crystal & symmetry & theory & remark & result \\
\hline
LaRh9Y2 & R-3m, rhombohedral & r²SCAN & - & electric field gradient (EFG) V_zz at lanthanum nuclei 8.63 ×10²¹ V/m²; electric field gradient asymmetry η at the lanthanum nucleus 0.00; abs(C_Q) for La 43.0 MHz; highest pure quadrupole resonance frequency of lanthanum 9.21 MHz; electric field gradient (EFG) V_zz at yttrium nuclei 2.47 ×10²¹ V/m²; electric field gradient asymmetry η at the yttrium nucleus 0.00 \\
Ag4Mg3Zn & I4/mmm, tetragonal & r²SCAN & - & volume-normalized absorption cross section of a small nanosphere in water (400–700 nm) 15 μm²/μm³; volume-normalized absorption cross section of a small nanosphere in water (700–1350 nm) 2.1 μm²/μm³ \\
InGa4 & Fmmm & r²SCAN & - & In 5s PDOS at E_F (states/eV/In atom) 0.11; In 5p PDOS at E_F (states/eV/In atom) 0.24; Ga 4s PDOS at E_F (states/eV/Ga atom) 0.10; Ga 4p PDOS at E_F (states/eV/Ga atom) 0.23 \\
AgSb2Zr6 & P-62m, hexagonal & r²SCAN & metallic, and in good metals electrons carry most of the heat & B/G 2.04; longitudinal sound velocity 5.11 km s⁻¹; transverse speed of sound 2.78 km s⁻¹; Debye sound velocity v_D 3.10 km s⁻¹; characteristic Debye temperature Θ 328 K; minimal lattice thermal conductivity (k_min) 0.75 W/m-K \\
AuTi4Zn3 & Pmma, orthorhombic & r²SCAN & - & total magnetic moment per atom 0.53 μ_B/atom \\
In3MoTi4 & P4/mmm, tetragonal & r²SCAN & - & N(E_F) 0.56 per eV per atom \\
Hf2TiAuC & P4/mmm & r²SCAN & - & formation enthalpy -0.69 eV per atom \\
CdCl6InRb & P312, trigonal & r2SCAN+rVV10 & - & in-plane (ab) hole effective mass 6.5 mₑ \\
K2Ti(BO3)2 & R-3m & r2SCAN shifted to the HSE06 gap & - & static refractive index n(0) 1.83; high-frequency dielectric constant 3.37; n(589 nm) 1.88; birefringence Δn at long wavelengths 0.133; birefringence at a wavelength of 589 nm 0.150; reciprocal dispersive power 25 \\
C11H15N3O3 & P-1, triclinic & r2SCAN+rVV10 & - & m_h* along a 4.8 mₑ \\
Cl2F4NaV & C2/m, monoclinic & r2SCAN + spin-orbit coupling & - & E_g (r2SCAN+SOC) 1.73 eV \\
As4Mn3O16Zn3 & P21/c, monoclinic & r2SCAN+U & - & average net Bader charge per Zn atom 1.42 e; average net Bader charge per Mn atom 1.57 e; average net Bader charge per As atom 2.83 e; average net Bader charge per O atom -1.27 e \\
Fe-1212 (Cu2FeO7Sr2Y) & Ima2, orthorhombic & r2SCAN+U & - & formation enthalpy -2.33 eV per atom \\
Mg3Ag3Ga2 & P-62m & r²SCAN & - & average Bader volume of Mg 6.3 Å^3; average Bader volume of Ag 25.4 Å^3; average Bader volume of Ga 25.5 Å^3 \\
BaI8K6 & Fm-3m, cubic & r2SCAN+rVV10 & - & average Bader volume of K 23.0 Å^3; average Bader volume of Ba 29.2 Å^3; average Bader volume of I 62.3 Å^3 \\
AgS2Sc & R-3m, rhombohedral & r²SCAN & - & electric field gradient (EFG) V_zz at silver nuclei -21.1 ×10²¹ V/m²; electric field gradient asymmetry η at the silver nucleus 0.00; electric field gradient (EFG) V_zz at scandium nuclei 0.21 ×10²¹ V/m²; electric field gradient asymmetry η at the scandium nucleus 0.00; abs(C_Q) for Sc 1.14 MHz; highest pure quadrupole resonance frequency of scandium 0.245 MHz \\